PBE+D3(BJ) predicts that a two-dimensional crystal of ordered WS<sub>1.5</sub>Se<sub>0.5</sub> (space group Cm, monoclinic) (number of layers: 3) (remark: doubtful) has an ionization potential of 5.51 eV.

rev-vdW-DF2 predicts that pseudobrookite-type MgTi<sub>2</sub>O<sub>5</sub> (001) (10.1 Å thin film) has an ionization potential of 6.41 eV.

RPBE gives Ta<sub>2</sub>O<sub>5</sub> (010) (space group Cmmm, orthorhombic) (6.5 Å thin film) an ionization potential of 5.44 eV.

PBE0@PBE predicts that wurtzite GaN (11-20) (8.0 Å thin film) has an ionization potential of 7.08 eV. When GaN (P63mc) is measured, the ionisation energy is 7.5 eV (p-type; sum of electron affinity and band gap).

LDA gives ordered Sn<sub>0.25</sub>Si<sub>0.75</sub> (100) (space group Pmma, orthorhombic) (hydrogen-terminated film, 4.0 Å thick) an ionization potential of 4.84 eV.

PBE0@PBE predicts that the (110) surface of HfGeTe4 (space group Cmc21) (3.8 Å film) has an ionization potential of 5.83 eV.

PW91 gives Ga<sub>2</sub>AlP<sub>2</sub>As (11-20) (space group P3m1, trigonal) (3.9 Å thin film) an ionization potential of 5.47 eV.

HSE06@PBE gives ordered Ga<sub>0.5</sub>Al<sub>0.5</sub>P (11-20) (space group P3m1, trigonal) (3.8 Å thin film) an ionization potential of 6.34 eV.

WC gives LiCoF<sub>4</sub> (010) (space group P2<sub>1</sub>/c, monoclinic) (7.2 Å thin film) (remark: not the ground state) an ionization potential of 7.44 eV.

HSE06 gives a sheet of GeBi2Te4 (space group R3m) (1 layer) (remark: doubtful: the step to a band edge, which was taken from another method's bands, may not hold here) an ionization potential of 5.47 eV.

HSE06@PBE gives the (110) surface of fluorite-type SrCl2 (space group Fm-3m) (12.2 Å film) an ionization potential of 7.12 eV.

PBEsol+D3(BJ) gives a two-dimensional crystal of ordered InSe<sub>0.5</sub>S<sub>0.5</sub> (space group P6<sub>3</sub>mc, hexagonal) (number of layers: 2) (remark: doubtful) an ionization potential of 6.06 eV.

LAK gives the (11-20) surface of MgBe2As2 (space group P-3m1) (11.3 Å film) an ionization potential of 4.71 eV.

PBEsol predicts that the (11-20) surface of wurtzite CdSe (space group P63mc) (8.6 Å film) has an ionization potential of 5.84 eV. As measured, CdSe (wurtzite, P63mc) has an ionisation energy of 6.62 eV (photothreshold).

PBE gives the (100) surface of InGa2As3 (space group Imm2) (6.1 Å film) an ionization potential of 4.93 eV.

PBE predicts that a neutral Sb-on-Bi antisite (next to 3 Se and 3 Te) in a sheet of BiSbSeTe2 (20-atom cell) (remark: doubtful) has an ionization potential of 5.72 eV.

HSEsol predicts that the (110) surface of chalcopyrite CuGaSe2 (space group I-42d) (6.0 Å film) has an ionization potential of 6.14 eV.

r2SCAN gives the (11-20) surface of CdZnSeTe (space group R3m) (10.9 Å film) an ionization potential of 5.72 eV.

PBEsol predicts that In<sub>2</sub>GaAl<sub>2</sub>As<sub>5</sub> (010) (space group Cm, monoclinic) (4.1 Å thin film) has an ionization potential of 5.35 eV.

PBE+SOC predicts that zinc blende Sn<sub>0.5</sub>Ge<sub>0.5</sub> (110) (hydrogen-terminated film, 4.3 Å thick) has an ionization potential of 4.87 eV.

rVV10 predicts that a two-dimensional crystal of PbSeO<sub>3</sub> (space group P2<sub>1</sub>/m, monoclinic) (number of layers: 1) has an ionization potential of 6.10 eV.

r2SCAN predicts that AgGaNBr (11-20) (space group R3m, rhombohedral) (5.0 Å thin film) has an ionization potential of 5.61 eV.

HSE06@PBE predicts that the (110) surface of zinc-blende SnC (space group F-43m) (3.6 Å film, hydrogen-capped) has an ionization potential of 5.52 eV.

HSE06 gives a sheet of InSbTe3 (remark: doubtful) an ionization potential of 5.08 eV.

r2SCAN+D3(BJ) gives the (100) surface of ZrTiO4 (space group I-4m2) (9.7 Å film) an ionization potential of 6.62 eV.

PBEsol predicts that InAl<sub>2</sub>P<sub>2</sub>As (11-20) (space group P3m1, trigonal) (4.0 Å thin film) has an ionization potential of 5.73 eV.

PBE gives the point defect Te<sub>S</sub> in a sheet of GaS (1 in every 18 substituted) (remark: doubtful) an ionization potential of 6.09 eV.

r2SCAN predicts that Li<sub>3</sub>PS<sub>4</sub> (100) (space group I-42m, tetragonal) (8.3 Å thin film) has an ionization potential of 6.02 eV.

HSE03 gives Bi<sub>2</sub>O<sub>2</sub>S (100) (space group I4/mmm, tetragonal) (7.6 Å thin film) an ionization potential of 5.33 eV.

PBEsol gives ordered Cd<sub>0.5</sub>Hg<sub>0.5</sub>Te (11-20) (space group P3m1, trigonal) (4.6 Å thin film) an ionization potential of 5.37 eV.

PBE+D3 gives a two-dimensional crystal of SbBr<sub>3</sub> (space group C2/m, monoclinic) (number of layers: 1) an ionization potential of 6.67 eV.

PBE gives CdInAlO<sub>4</sub> (11-20) (space group R3m, rhombohedral) (8.3 Å thin film) an ionization potential of 5.75 eV.